Crystal, Space group, Functional, Temperature derivative of the energy gap at 300 K [meV/K], Zero-point renormalization of the band gap [meV], Band-gap renormalisation ΔEg at T = 300 K [meV], Temperature-induced bandgap shift from 0 K to 300 K [meV], Average electronic contribution to the dielectric constant
cubic La₃Cu₃Sb₄, "I4̄3d, no. 220", r²SCAN, -0.22, -29, -80, -51, 21.70